DFT results

HSE run on ZrO2 (polar orthorhombic, No. 29) doped with Sc on 3.12% of cation sites and Cl on 1.56% of anion sites, zero external stress, random alloy modelled by one Zr31ScO63Cl SQS finished: one third of the trace of the static dielectric tensor at fixed strain = 25.2, long-axis (a) static dielectric constant, strain-clamped = 21.4, static dielectric constant along b at fixed strain = 26.9, static dielectric constant parallel to the polarization axis c at constant strain = 27.5
GGA-PBEsol run on perovskite-structured SrTiO3 with 1 vacancy on the Ti sublattice and 2 on the O sublattice per 4 f.u., lowest-energy config. found, stress = 0, SG P1, pseudocubic a ≤ b ≤ c, single domain, 0 K, const. strain (remark: the same calculation in r2SCAN+rVV10 missed its lab check; functionals disagree on whether it's polar; the cell is polar, so this may be a frozen ferroelectric's response; omits the quantum motion that keeps real SrTiO3 non-polar) finished: average total (electronic + ionic) dielectric constant = 45.3, total (electronic + ionic) dielectric constant along a = 36.1, static εr along b = 23.1, static dielectric constant along c = 76.6
DFT-LDA run on tetragonal (P42/nmc) HfO2 with Al on 3.12% of the cation sites and Nb on 3.12% of the cation sites, stress-free, one quasi-random Hf30AlNbO64 cell (remark: the same calculation in r2SCAN+rVV10 missed its lab check; the cell is held, and may deform if free; functionals disagree widely) finished: one third of the trace of the static dielectric tensor at fixed strain = 62.0, smallest principal static relative permittivity, strain-clamped = 18.6, ε2^S (static, ε1^S ≤ ε2^S ≤ ε3^S, principal values) = 78.8, largest principal low-frequency dielectric constant, clamped (fixed strain) = 88.6
r²SCAN run on O-deficient, Sb-doped monoclinic ZrO2 (P21/c), 18.8% of cation sites holding Sb and 4.69% of O sites empty for charge neutrality, zero external stress, random alloy modelled by one Zr26Sb6O61 SQS finished: one third of the trace of the static dielectric tensor at fixed strain = 23.6, smallest principal static relative permittivity, strain-clamped = 20.0, ε2^S (static, ε1^S ≤ ε2^S ≤ ε3^S, principal values) = 24.0, largest principal low-frequency dielectric constant, clamped (fixed strain) = 26.7
DFT-LDA run on charge-compensated Ba-doped tetragonal Hf0.5Zr0.5O2 (P42/nmc) with Ba on 3.12% of cation sites and vacancies on 1.56% of O sites, on a (001) polar-phase template at +1% epitaxial strain, in its own energetically favored orientation, one Zr16Hf15BaO63 quasirandom configuration (remark: the same calculation in r2SCAN+rVV10 missed its lab check; the tetragonal cell is distorted, and is tetragonal only on average) finished: one third of the trace of the static dielectric tensor at fixed strain = 34.9, ε⊥ at constant strain (4-fold axis in-plane) = 38.0, smallest principal static relative permittivity, strain-clamped = 27.8, ε2^S (static, ε1^S ≤ ε2^S ≤ ε3^S, principal values) = 38.1, largest principal low-frequency dielectric constant, clamped (fixed strain) = 38.7
r2SCAN+rVV10 with PBEsol's Born charges and ε∞ run on TiO2:Mg (rutile, 1 Mg_Ti + 1 V_O in 8 f.u.), lowest-energy config. found, (110) film strained to match SnO2, s.g. P1, ideal rutile axes a ≤ b, monodomain, 0 K, const. strain (remark: this method missed its lab check; for one orientation of the dopants; the cell is polar, so this may be a frozen ferroelectric's response; undoped rutile TiO2 comes out much too soft) finished: average total (electronic + ionic) dielectric constant = 36.0, static out-of-plane permittivity = 32.8, total (electronic + ionic) dielectric constant along a = 37.1, static εr along b = 41.3, static dielectric constant along c = 29.6
r2SCAN+rVV10 with PBEsol's Born charges and ε∞ run on rutile-structured TiO2 with 1 barium substituted for titanium and 2 interstitially incorporated hydrogen per 8 formula units, most stable configuration found, fully relaxed cell, monoclinic Cm, parent rutile axes with a ≤ b, monodomain, constant strain, T = 0 K (remark: this method missed its lab check; the rutile cell is partly reconstructed; undoped rutile TiO2 comes out much too soft) finished: average total (electronic + ionic) dielectric constant = 34.2, total (electronic + ionic) dielectric constant along a = 33.4, static εr along b = 36.8, static dielectric constant along c = 32.6
r2SCAN+rVV10 run on Pca2₁ ZrO2 with 3.12% Mg on cation sites, compensated by vacancies on 1.56% of O sites, (111) layer biaxially strained by +1%, one Zr31MgO63 quasirandom cell, no configurational averaging (remark: not checked against measurements) finished: one third of the trace of the static dielectric tensor at fixed strain = 26.1, out-of-plane static dielectric constant at fixed strain = 25.9, mean optical dielectric constant = 4.97, long-axis (a) static dielectric constant, strain-clamped = 21.6, static dielectric constant along b at fixed strain = 27.8, static dielectric constant parallel to the polarization axis c at constant strain = 28.9
HSE run on t-phase HfO2 (space group P42/nmc) with 3.12 cation% Gd and 3.12 cation% Ta, zero external stress, random alloy modelled by one Hf30GdTaO64 SQS (remark: the same calculation in r2SCAN+rVV10 missed its lab check; the tetragonal cell is distorted, and is tetragonal only on average; the cell is held, and may deform if free; linear only in small fields) finished: one third of the trace of the static dielectric tensor at fixed strain = 47.3, smallest principal static relative permittivity, strain-clamped = 18.9, ε2^S (static, ε1^S ≤ ε2^S ≤ ε3^S, principal values) = 58.8, largest principal low-frequency dielectric constant, clamped (fixed strain) = 64.2
r²SCAN run on monoclinic (P21/c) ZrO2 with Sc on 6.25% of the cation sites and compensating vacancies on 1.56% of the O sites, clamped to the polar phase's (111) plane at +1% biaxial strain, in its own lowest orientation, one quasi-random Zr30Sc2O63 cell (remark: not checked against measurements) finished: one third of the trace of the static dielectric tensor at fixed strain = 21.3, clamped static out-of-plane κ for a long axis about 55° and a 2-fold axis about 55° to the film normal, the normal lying in the obtuse angle = 22.6, mean optical dielectric constant = 4.97, smallest principal static relative permittivity, strain-clamped = 18.9, ε2^S (static, ε1^S ≤ ε2^S ≤ ε3^S, principal values) = 22.1, largest principal low-frequency dielectric constant, clamped (fixed strain) = 22.9
r2SCAN+rVV10 with PBEsol's Born charges and ε∞ run on Ba-site-substituted BaZrO3 in the perovskite structure (2 Ca per 8 f.u.), one quasi-random cell, stress-free, space group Pmm2, pseudocubic axes a ≤ b ≤ c, single domain at 0 K and fixed strain (remark: this method missed its lab check; the perovskite cell's tilts and polarity may come from its cation order; the cell is polar, so this may be a frozen ferroelectric's response) finished: average total (electronic + ionic) dielectric constant = 48.0, total (electronic + ionic) dielectric constant along a = 52.8, static εr along b = 44.6, static dielectric constant along c = 46.7
HSE run on polar orthorhombic (Pca21) Hf0.5Zr0.5O2 with La on 6.25% of the cation sites, Ga on 6.25% of the cation sites and compensating vacancies on 3.12% of the O sites, stress-free, one quasi-random Hf14Zr14La2Ga2O62 cell finished: one third of the trace of the static dielectric tensor at fixed strain = 23.1, long-axis (a) static dielectric constant, strain-clamped = 21.0, static dielectric constant along b at fixed strain = 23.1, static dielectric constant parallel to the polarization axis c at constant strain = 25.2
GGA-PBEsol run on t-Hf0.5Zr0.5O2 (space group P42/nmc) co-doped with 3.12% Y and 3.12% Sc on cation sites plus 1.56% compensating V_O per O site, zero external stress, random alloy modelled by one Hf15Zr15YScO63 SQS (remark: the same calculation in r2SCAN+rVV10 missed its lab check) finished: one third of the trace of the static dielectric tensor at fixed strain = 55.3, smallest principal static relative permittivity, strain-clamped = 20.4, ε2^S (static, ε1^S ≤ ε2^S ≤ ε3^S, principal values) = 68.1, largest principal low-frequency dielectric constant, clamped (fixed strain) = 77.4
r2SCAN+rVV10 with PBEsol's Born charges and ε∞ run on rutile TiO2 with 1 Ti replaced by Si in a supercell of 8 formula units, monodomain epitaxial (110) film, misfit strain -2%, C2/m symmetry, a ≤ b in the ideal rutile setting, at 0 K and constant strain (remark: this method missed its lab check; for one orientation of the dopants; undoped rutile TiO2 comes out much too soft) finished: average total (electronic + ionic) dielectric constant = 53.5, static out-of-plane permittivity = 66.2, total (electronic + ionic) dielectric constant along a = 52.7, static εr along b = 52.7, static dielectric constant along c = 55.3
DFT-LDA run on MgO in the rock-salt structure with Be occupying 2 of the 16 Mg sites in the cell, one quasi-random cell, (111) film clamped to the lattice of NbN, space group P1, pseudocubic axes a ≤ b ≤ c, single domain at 0 K and fixed strain (remark: the same calculation in r2SCAN+rVV10 missed its lab check; r2SCAN+rVV10 misses the rise in permittivity seen in real (Be,Mg)O films) finished: average total (electronic + ionic) dielectric constant = 12.2, static out-of-plane permittivity = 11.8, total (electronic + ionic) dielectric constant along a = 11.6, static εr along b = 11.8, static dielectric constant along c = 13.1
DFT-LDA run on ZrO2:Sc,Ta (12.5 and 12.5 cat%, respectively) in the monoclinic P21/c phase, zero external stress, random alloy modelled by one Zr24Sc4Ta4O64 SQS finished: one third of the trace of the static dielectric tensor at fixed strain = 20.0, smallest principal static relative permittivity, strain-clamped = 16.2, ε2^S (static, ε1^S ≤ ε2^S ≤ ε3^S, principal values) = 20.9, largest principal low-frequency dielectric constant, clamped (fixed strain) = 22.9